Simulation summary

1. zinc-blende aluminium phosphide: r2SCAN meta-GGA formation energy -0.75 eV per atom; vs experimental value: formation enthalpy -164.4 kJ/mol, or -0.8519 eV/atom (cubic, 298 K)
2. La₃Ge₂N₃O₄ (I-4m2): LAK (remark: doubtful: it includes the strain energy of another functional's geometry) formation energy -2.01 eV per atom
3. alpha-tungsten diphosphide: DFT (PBEsol) (remark: doubtful: it includes the strain energy of another functional's geometry) formation energy -0.48 eV per atom
4. CoAg (R-3m): DFT (PBE) formation energy 0.43 eV per atom
5. lithium bismuthate (C2/c): DFT (PBE) formation energy -1.12 eV per atom
6. ordered Si₂.₅Ge₀.₅C₂ (R3m): r2SCAN+rVV10 (remark: doubtful: it includes the strain energy of another functional's geometry) formation energy -0.05 eV per atom
7. Cd₂GaTaBi₄ (Pmm2): PET-OMat-S (machine-learned potential) formation energy 0.41 eV per atom
8. VMo₃Ge₄Si₄ (Imm2): DFT-LDA (remark: doubtful: it includes the strain energy of another functional's geometry) formation energy -0.35 eV per atom
9. Cs₄ZnPAs (R3m): MACE-MPA-0 (machine-learned potential) formation energy -0.39 eV per atom
10. ordered AlSe₀.₇₅S₀.₂₅ (P3m1): MACE-MPA-0+D3(BJ) (machine-learned potential) formation energy -0.71 eV per atom
11. CsAgPb2Br6 (P4/mmm): DFT (PBE) (remark: doubtful: it includes the strain energy of another functional's geometry) formation energy -0.87 eV per atom
12. PtCuAl₃ (I4mm): r2SCAN meta-GGA (remark: doubtful: it includes the strain energy of another functional's geometry) formation energy -0.44 eV per atom